First-principles data

With HSE06, we obtain for tetragonal AcOBr (actinium oxybromide) (P4/nmm, tetragonal) a calculated minimum vertical gap between the valence and conduction bands of 5.37 eV.
With HSE06, we obtain for orthorhombic GaCl<sub>2</sub> (digallium tetrachloride) (Pnna, orthorhombic) a calculated minimum vertical gap between the valence and conduction bands of 4.55 eV.
Calculations on ferroelectric monobasic potassium phosphate with r2SCAN yield a calculated minimum vertical gap between the valence and conduction bands of 6.28 eV. Experiment gives KH2PO4 (I-42d) a band gap of 7.0 eV (298 K).
With HSE06, we obtain for Sr2SiSe4 (Pnma) a calculated minimum vertical gap between the valence and conduction bands of 3.44 eV.
With HSE06+D3, we obtain for rhombohedral AlSbO<sub>3</sub> (R-3, rhombohedral) a calculated minimum vertical gap between the valence and conduction bands of 4.67 eV and a ρ<sub>calc</sub> of 4.91 g/cm³.
With HSE06, we obtain for tetragonal rubidium hexabromotellurate(IV) a calculated minimum vertical gap between the valence and conduction bands of 2.85 eV.
With HSE06, we obtain for tetragonal Ba<sub>3</sub>GeO<sub>5</sub> (P4/ncc, tetragonal) a calculated minimum vertical gap between the valence and conduction bands of 4.68 eV.
Calculations on ScAlN2 (P63mc) with HSE06 yield a calculated minimum vertical gap between the valence and conduction bands of 4.64 eV, a ρ<sub>calc</sub> of 3.68 g/cm³ and an energy relative to the most stable decomposition products of 214 meV atom⁻¹.
Calculations on tetragonal BaAl<sub>2</sub>Te<sub>4</sub> (P4/nbm, tetragonal) with HSE06 yield a calculated minimum vertical gap between the valence and conduction bands of 2.26 eV.
Calculations on trigonal ScBeAlC<sub>2</sub> (P3m1, trigonal) with HSE06 yield a calculated minimum vertical gap between the valence and conduction bands of 2.45 eV.
Calculations on orthorhombic PdGaCl<sub>5</sub> (Pnna, orthorhombic) with HSE06 yield a calculated minimum vertical gap between the valence and conduction bands of 2.85 eV.
Calculations on tetragonal Cu<sub>4</sub>TiS<sub>4</sub> (I-42m, tetragonal) with HSE06 yield a calculated minimum vertical gap between the valence and conduction bands of 2.74 eV.
With r2SCAN, we obtain for PbSnF6 (R-3) a calculated minimum vertical gap between the valence and conduction bands of 6.02 eV.
Calculations on Zr2N2ClF (P-3m1) with HSE06+D3 yield a calculated minimum vertical gap between the valence and conduction bands of 3.17 eV, a ρ<sub>calc</sub> of 5.22 g/cm³ and an energy relative to the most stable decomposition products of 17 meV atom⁻¹.
With HSE06, we obtain for rhombohedral NaAlS<sub>2</sub> (R-3m, rhombohedral) a calculated minimum vertical gap between the valence and conduction bands of 4.10 eV.
With HSE06, we obtain for orthorhombic K<sub>2</sub>SnO<sub>2</sub> (P2<sub>1</sub>2<sub>1</sub>2<sub>1</sub>, orthorhombic) a calculated minimum vertical gap between the valence and conduction bands of 3.18 eV.